First-principles data

According to vdW-DF-cx, PtNiSi2 [Pmn21] (-3% uniaxial strain along [010]) has an average DOS within approximately ±0.2 eV of the Fermi level of 0.296 states/eV per atom, a strain energy of 8.151 meV atom⁻¹ and a σ (uniaxial, tension positive) of -5.971 GPa. At the PBEsol+SOC level, ordered InP0.5Sb0.5 [R-3m, #166] shows an average DOS within approximately ±0.2 eV of the Fermi level of 0.490 states/eV per atom and a ⟨v_F⟩ of 7.664 10⁵ m/s. At the vdW-DF-cx level, BiCuSe2 [Pmmn, #59] shows an average DOS within approximately ±0.2 eV of the Fermi level of 0.212 states/eV per atom. According to DFT-PBEsol, Au2Y [P6/mmm, #191] (at 3 GPa) has an average DOS within approximately ±0.2 eV of the Fermi level of 0.687 states/eV per atom, a G_Hill of 24.19 GPa, a Hill Young's modulus E_H of 67.90 GPa, a single-crystal elastic constant C11 of 206.5 GPa, a single-crystal elastic constant C12 of 178.1 GPa and a single-crystal elastic constant C13 of 72.82 GPa. At the r2SCAN+rVV10 level, PtTaGe [P4/nmm, #129] shows an average DOS within approximately ±0.2 eV of the Fermi level of 0.642 states/eV per atom. According to DFT-PBE, rock-salt SiC [Fm-3m] (+1.2% uniaxial strain along [111]) has an average DOS within approximately ±0.2 eV of the Fermi level of 0.159 states/eV per atom, a ⟨v_F⟩ of 5.082 10⁵ m/s, a strain energy of 2.480 meV atom⁻¹ and a σ (uniaxial, tension positive) of 7.775 GPa. At the DFT (LDA) level, BiRu3Hf3AsP [P-6, #174] shows an average DOS within approximately ±0.2 eV of the Fermi level of 0.454 states/eV per atom. At the DFT-PBE level, B2 GaCo shows an average DOS within approximately ±0.2 eV of the Fermi level of 0.622 states/eV per atom, a ⟨v_F⟩ of 2.599 10⁵ m/s and a largest atomic spin magnetic moment of 0.094 μB.